* a parallel bilayer of MoS2 sliding from AbA BcB to AbA CaC stacking, at -4% biaxial strain, sites lettered from the bottom, anions in capitals: optB86b-vdW (remark: not checked against measurements) maximum lateral force per unit area during interlayer sliding 463 MPa